Compound, System, Theory, Remark, Energy barrier for permeation from the gas phase to the highest saddle point on the most favourable path through the glass [eV], Migration energy Em (deepest site to the peak of the lowest-barrier path across the glass) [eV]
low-density amorphous form of SiO₂, "one Ar atom, at the migration bottleneck of one glass model, inside a ring with 8 Si and 8 O members, centred 2.36 Å from the nearest atom before gas insertion, tightest contact 2.73 Å from guest Ar to host O", r²SCAN on r²SCAN+rVV10 geometries, not checked against measurements; the glass is a bond-switching model, 0.88, 0.94